First-principles data

formula  symmetry  functional  minimum direct energy gap less the fundamental gap with the dielectric-dependent hybrid DD-r²SCANH [eV]
SeOF2  P2_1  DD-r2SCANH with spin-orbit coupling  0.06
BiTa3O9  P2_1/m  DD-r2SCANH with spin-orbit coupling  0.00
BaSe2S  P2_1  DD-r2SCANH with spin-orbit coupling  0.04
In2TeS4  I4/m  DD-r2SCANH with spin-orbit coupling  0.32
ZnScGaO4  R3m  DD-r2SCANH with spin-orbit coupling  0.00
Mg2InPN4  Pmn2_1  DD-r2SCANH with spin-orbit coupling  0.03
Al6Ge5  R-3c  DD-r2SCANH with spin-orbit coupling  0.31
ilmenite MgSnO3  -  DD-r2SCANH with spin-orbit coupling  0.20
Mg2Cd3Se5  Cmc21  DD-r2SCANH with spin-orbit coupling  0.00
Sr2CaAlO4F  Fmmm  DD-r2SCANH with spin-orbit coupling  0.40
Al2CS  I-42d  DD-r2SCANH  0.00
layered hexagonal MgMoN2  -  DD-r2SCANH with spin-orbit coupling  0.99
AgCd2InS4  Cm  DD-r2SCANH with spin-orbit coupling  0.00
orthorhombic perovskite PbZrO3  Pbam  DD-r2SCANH with spin-orbit coupling  0.00
AgZn2InTe4  I-42m  DD-r2SCANH with spin-orbit coupling  0.00
BaZnOTe  P6_3mc  DD-r2SCANH with spin-orbit coupling  0.00